Computed values

At the r2SCAN shifted to the HSE06 gap level, tetragonal Cs$_{4}$NaAg$_{3}$F$_{12}$ (I4/mmm, #139) shows an α$_{direct}$ at λ = 589 nm of 37 per μm. According to r2SCAN+U shifted to the HSE06 gap, monoclinic CaWSbO$_{6}$ (C2/c, #15) has an α$_{direct}$ at λ = 589 nm of 4.0 per μm. According to r2SCAN+rVV10 shifted to the HSE06 gap, Pm2GeCl2 (R-3m) (remark: 4f levels left out) has an α$_{direct}$ at λ = 589 nm of 35 per μm and an ideal solar conversion efficiency of a 0.5 micron thick PV cell without phonon-assisted absorption of 8.4 %. At the r2SCAN+rVV10 shifted to the HSE06 gap level, orthorhombic Cs$_{2}$NiCrS$_{4}$ (Fddd, #70) shows an α$_{direct}$ at λ = 589 nm of 7.8 per μm.